First-principles data

Compound; Space group; Case; Method; Remark; Result
La3Mo4O16F; P-1; Zr on La's site, site 2i at 0.22 0.72 0.38; r²SCAN with HSE06 band edges; further charges may be stable; "zero-phonon line (ZPL) for hole capture at q = 0 3.79 eV; reorganisation energy λ for hole capture by a centre of charge 0 1.21 eV; average phonon energy for hole capture in charge state 0 75 meV; Huang–Rhys factor (lower bound) for hole capture in the 0 charge state 16.2; classical barrier for nonradiative hole capture in charge state 0 1.38 eV; peak emission energy Eem for hole capture at charge 0 (if radiative) 2.58 eV"
rhombohedral Ga7Se10; R32, no. 155; nitrogen atom occupying a selenium lattice site, 18f site, fractional coordinates 0.06, 0.86, 0.13; r²SCAN+rVV10 with HSE06 band edges; -; "zero-phonon line energy E_ZPL for capture of an electron by the defect with charge 0 1.93 eV; Franck–Condon shift for electron capture at charge 0 0.86 eV; avg. phonon energy (e⁻ capture at q = 0) 19 meV; lower limit of the Huang-Rhys parameter for electron capture at q = 0 44.9; classical barrier height Eb for radiationless electron capture at defect charge 0 0.33 eV; free-to-bound emission peak (radiative electron capture, initial q = 0) 1.07 eV"